First-principles data

gas-phase DEA channel RuF3(OH) + e⁻ → RuF3 + OH⁻ by PBE0-D3(BJ)//ωB97X-D3(BJ) (remark: not checked against measurements; a ground state's spin is unsure) -> 0 K thermochemical threshold energy 1.15 eV
surface dissociation step COOH* + * → CO2* + H* on Co/Si-terminated CoSi(100) by optB88-vdW//rev-vdW-DF2 (remark: not checked against measurements) -> energy of reaction with all species adsorbed separately 0.18 eV